Simulation summary

[DFT (r2SCAN)] ZnNi9O10 (10-3) surface [P-1, no. 2]: E_surf = 1.10 J/m^2
[DFT (r2SCAN)] TiVGeC [P6_3mc, no. 186]: center of gravity of the occupied V d-projected DOS = -2.62 eV
[DFT (r2SCAN)] Sr4H7 [P-43m, no. 215] (remark: the magnetic order is undecided): highest magnetic moment on any atom = 0.03 μB, magnetic polarization J = 0.06 T, Fermi-level spin polarization magnitude = 69 %
[G0W0 from HSE06] 8H-silicon carbide: lowest direct HSE06+G0W0 bandgap = 4.43 eV, minimum direct gap minus fundamental gap (G0W0 on HSE06) = 1.21 eV; vs lab value: SiC (3C, F-43m): smallest direct gap 6.0 eV (298 K)